DFT results

r2SCAN+U run on CaGa2MoO6 (space group C2/c) finished: magnetic moment = 0.0 Bohr magnetons per atom
HSE06 run on RbFeBr4 (space group P2_1/m) finished: calculated band gap = 3.1 eV
r2SCAN run on ScHfIrZn (space group F-43m) finished: Sc 3d partial density of states at the Fermi level per eV per Sc atom = 0.38, Hf 5d partial density of states at the Fermi level per eV per Hf atom = 0.61, Ir 5d partial density of states at the Fermi level per eV per Ir atom = 0.22, Zn 3d partial density of states at the Fermi level per eV per Zn atom = 0.011
r2SCAN+rVV10 run on Sr5CaTe6 (space group C2/m) finished: mean Bader basin volume V_Bader of Sr = 20.5 Å^3, mean Bader basin volume V_Bader of Ca = 15.4 Å^3, mean Bader basin volume V_Bader of Te = 52.7 Å^3
r2SCAN run on CrCo2Ir (space group Cmcm) finished: absorption cross section per particle volume (C_abs/V) for a small sphere immersed in water, 400 to 700 nm = 7.6 μm²/μm³, absorption cross section per particle volume (C_abs/V) for a small sphere immersed in water, 700 to 1350 nm = 2.2 μm²/μm³
r2SCAN run on ScNb3Mn8 (space group Cm) finished: resistivity × MFP, worst axis = 63.1 ×10⁻¹⁶ Ω m²
r2SCAN run on ZrTi2NiIr2Al3 (space group Amm2) finished: absorption cross section per particle volume (C_abs/V) for a small sphere immersed in water, 400 to 700 nm = 11 μm²/μm³, absorption cross section per particle volume (C_abs/V) for a small sphere immersed in water, 700 to 1350 nm = 3.0 μm²/μm³
HSE06 run on C32H24Cl2Cu2N4O6 (space group P-1) finished: calculated Eg (direct) = 3.62 eV
r2SCAN run on BaSmCuO2(BO3) (space group P4bm) finished: n-type DOS effective mass = 1.8 m₀, effective density of states in the conduction band at room temperature = 6.1e+19 cm^-3, gap to the next-higher conduction band in the same spin channel = 3.49 eV, hole effective mass mh* = 0.58 m₀, valence-band density-of-states effective mass = 2.4 m₀, effective density of states at the valence band edge at room temperature = 9.2e+19 cm^-3
r2SCAN run on Ti4Co7Ge6 (space group Im-3m) finished: electric field gradient Vzz at Ti = 7.78 ×10²¹ V/m², asymmetry parameter of the electric field gradient at Ti = 0.05, magnitude of the Ti quadrupole coupling constant = 46.5 MHz, Ti NQR frequency ν_NQR (highest line) = 9.95 MHz, electric field gradient Vzz at Ge = 3.20 ×10²¹ V/m², asymmetry parameter of the electric field gradient at Ge = 0.00
r2SCAN run on LaPdPt4 (space group F-43m) finished: unscreened free-carrier plasma energy ħω_p = 3.88 eV, energy of the lowest plasmon mode = 9.99 eV, fraction of incident sunlight absorbed by an opaque specimen = 37 %, fraction of daylight transmitted by a 10-nm-thick film = 16 %, interband ε2 averaged over 800–2500 nm = 46
r2SCAN run on RbRh(SO4)2 (space group C2/m) finished: 2p orbital population per O atom (occupied states) = 4.9, oxygen 2p band centre (filled states only, valence band top at zero) = -4.29 eV